DFT results

Compound; System; Theory; Remark; Result
substitutional Al on an Zr site near the amorphous ZrO2/amorphous Al2O3 interface; site in the amorphous ZrO2 film, 4.7 Å off interface 1, CN = 6 (O); DFT-HSE06; "one site in one model; this method missed its lab check"; 17O isotropic hyperfine interaction at the main spin-bearing atom, charge state 0 -52.0 MHz
interstitial O near the interface of SiO2 on 4H-SiC(1-100); 4.7 Å into the amorphous SiO2 from interface 2, bonded to 1 O + 1 Si at charge 0, bonded to 2 Si at charge -2; DFT-HSE06; "one site in one model; this method missed its lab check"; 17O isotropic hyperfine interaction at the main spin-bearing atom, charge state -1 -43.0 MHz